Simulation summary

AgNbS3 [Cmcm] by LDA → density of states within about 0.4 eV of the Fermi level 0.108 states/eV per atom
(110)-oriented Hf6N5 surface [C2/m], 13.7 Å thick film by r2SCAN → surface energy 2.4 J/m²